Simulation summary

Formula & Space group & Case & Theory & Result \\
\hline
tetragonal HfGeS4 & I4_1/a, tetragonal & - & SevenNet-l3i5 (machine-learned potential) & energy of formation -0.76 eV/atom \\
tetragonal PdRhIn2 & P4/mmm, tetragonal & - & PBEsol & bulk modulus 155 GPa \\
rhombohedral ZnCrF6 & R-3, rhombohedral & +2.4% uniaxial strain along [0001], other dimensions held & mBJ & calculated band gap 3.10 eV \\
tetragonal Pd2Ni2GeSi & P4mm, tetragonal & - & MACE-MPA-0 (machine-learned potential) & energy of formation -0.54 eV/atom \\
tetragonal Ti2Ru3RhAl2 & I-4m2, tetragonal & - & r2SCAN & volume 13.8 Å³/atom \\
hexagonal BaAu3B2 & P6/mmm, hexagonal & - & r2SCAN+SOC & density of states within about 0.2 eV of the Fermi level 0.356 states/eV per atom \\
Ga2CrN3 & C2/m & - & r2SCAN & shear modulus (Hill average) 169.0 GPa; Young's modulus (Hill average) 414.4 GPa; highest zone-centre vibration of the computed cell 662.8 cm⁻¹; largest spin moment on one atom 2.601 μB; Poisson's ratio (Hill average) 0.227; longitudinal speed of sound in a polycrystal 8.281 km/s \\
tetragonal Ti4ZrN4 & I4/m, tetragonal & -4.5% biaxial strain in the (001) plane, other dimensions held & GFN1-xTB (tight binding) & lowest optical phonon at the zone centre (negative if imaginary) 237.9 cm⁻¹ \\
Ga3SbN2 & Cmc21 & - & LDA & calculated band gap 0.76 eV \\
rhombohedral Be2Mg2Se3Te & R3m, rhombohedral & +2% uniaxial strain along [1-100], other dimensions held & LDA & energy relative to the unstrained cell 2.302 meV/atom; uniaxial stress, positive in tension 1.661 GPa \\
tetragonal MgAuCu2 & I4/mmm, tetragonal & - & MACE-MPA-0 (machine-learned potential) & energy of formation -0.23 eV/atom \\
monoclinic LiLu2RuO6 & P2_1/c, monoclinic & -1.6% uniaxial strain along [010] & HSE06 & largest spin moment on one atom 1.840 μB; energy relative to the unstrained cell 1.519 meV/atom; uniaxial stress, positive in tension -2.775 GPa \\
tetragonal BeMgGeTe4 & I-4, tetragonal & - & r2SCAN0 & calculated band gap 2.16 eV \\
tetragonal Hf2Si & I4/mcm, tetragonal & +2.4% biaxial strain in the (001) plane & PBEsol & volume 18.8 Å³/atom \\
orthorhombic Ca2MnO3 & Immm, orthorhombic & - & HSE06 & calculated band gap 0.00 eV \\
trigonal CsYSe2 & P-3m1, trigonal & - & PET-OMat-S (machine-learned potential) & volume 33.4 Å³/atom \\